First-principles data

1. BN$_3$U$_3$ in P2/m: r2SCAN maximum magnetic moment on an individual atom 1.55 μB, μ$_{0M}$ 0.00 T, Fermi-level spin polarization magnitude 0.0 %, energy change from FM to the most stable non-FM ordering -23 meV per magnetic atom